Calculated properties

Within r²SCAN, intermetallic Y2FeIr3 in P63/mmc, hexagonal is found to have a cell volume per atom of 17.6 Å3/atom.